First-principles data

Mo3Pt3C in C2/m; r2SCAN; net magnetic moment: 0.00 μB per atom
perovskite SrIrO₃, (1 0 0) facet; r2SCAN (remark: on (100), nearest to Ir and O); barrier to splitting gaseous H2 in r2SCAN: 0.75 eV
W18MoS35 in P3m1; r²SCAN+rVV10; volume: 17.9 Å³ per atom
Ag₁₅MgCd₈AlGe₇Se₃₂ in P1; HSEsol; density: 5.65 g/cm³; energy above competing phases: 23 meV/atom
Li₂Pt₂In in R3̄m, (0001) facet; PET-MAD; adsorption energy of whole CO2 by a learned potential, which relaxed the structures: -1.78 eV
FeAl8Mo7O24 in Cm; r²SCAN+U; density: 4.64 g/cm³; energy above competing phases: 94 meV/atom
CaCu₃Al₂Ta₂O₁₂ in Pn3̄; r2SCAN; largest atomic moment: 0.66 μB; magnetisation: 0.00 T; lead of parallel spins over the best other order: -2 meV per magnetic atom
LiCa₃AlAs₂Se₂ in P2₁/c; r²SCAN+rVV10; formation energy: -1.63 eV per atom
Ni₇Sc₂O₁₀ in P1̄; r²SCAN+U; shear modulus: 96 GPa; Young's modulus: 245 GPa
CsBaSb in Pnma; r²SCAN+rVV10; shear modulus: 8 GPa; Young's modulus: 21 GPa
Mn₄ScN₅ in I4/m, neutral N vacancy, nitrogen-rich environment; r2SCAN; formation energy: 1.12 eV
ordered Mg₀.₇₅Cd₀.₂₅O in I4/mmm; r2SCAN; volume: 10.4 Å³ per atom
CaLaAl₂O₅F in Pmma; r2SCAN; hole self-trapping energy: 0.52 eV; depth of the self-trapped hole's level: 1.54 eV
Ca₃CdSe₄ in I4/mmm; r2SCAN; electronic permittivity by r2SCAN: 6.19
ThZr₂ in P6/mmm; r²SCAN+rVV10; volume: 26.6 Å³ per atom
Th₃PaC₄ in Cm; r2SCAN; density: 10.31 g/cm³; energy above competing phases: 144 meV/atom; cohesive energy: 7.15 eV/atom; states at Fermi level: 0.61 per eV per atom
Au2SiSe3 in Cc, (010) surface; PBEsol; surface energy: 0.28 J/m²
Cu₂Mo₄O₁₃ in P1̄; r2SCAN; volume: 13.9 Å³ per atom
Y₂CoIn in Cmcm; r2SCAN; elongation of the equilibrium shape: 1.04; flatness of the equilibrium shape: 1.07; share of the equilibrium shape on its main form of face: 27 %; mean surface energy of the equilibrium shape: 1.16 J/m²; formation energy of a 5 nm particle: -0.141 eV per atom; sphericity of the equilibrium shape: 0.95
Ruddlesden-Popper Sr₂HfO₄, (1 0 1) facet; r2SCAN; surface energy: 1.11 J/m²
CsSc₂PaS₄ in R3̄m; PBEsol; volume: 21.3 Å³ per atom
W₂Be₃Si in P6₃/mmc; r2SCAN; bulk modulus: 240 GPa
ScTiN₂ in Fd3̄m, (1 0 0) facet; r2SCAN; work function: 2.44 eV
HfNI in R-3m; r2SCAN; volume: 21.4 Å³ per atom